SrCuGa2Al (I-4m2) was studied in r2SCAN, where its volume equals 19.7 A^3/atom.